Q: What does rev-vdW-DF2//r²SCAN+rVV10 give for the reaction HfCl4 → HfCl3* + Cl* at a full inhibitor layer of butyltrihydroxysilane (bound by Si(nBu)(OH)3 + OH* → SiC4H11O3* + H2O; 4.2 per nm²), less one molecule per cell, on non-crystalline HfO2 with 6.7 surface OH groups per square nanometer (1.19 nm² cell) (remark: not checked against measurements; one patch of a glass that a learned potential made; the inhibitors move aside, over an unknown barrier; the reference layer relaxed to a lower form; the top may be a constrained point on the way into the layer)?
A: The transition-state energy referenced to the reactants at infinite separation is -0.51 eV and the ΔETS = ETS(with inhibitor) − ETS(without inhibitor), best site on each surface is 1.26 eV.

Q: What does transition-state theory on rev-vdW-DF2//r²SCAN+rVV10 give for (cyclopentadienyl)tris(dimethylamido)hafnium adsorbed on TiN(111), with a full layer of F in the places of the next N (0.93 nm² cell, gas at 10 Pa) (remark: not checked against measurements)?
A: The log10 θeq of the intact molecule at 250 °C, neglecting reactions is -10.2.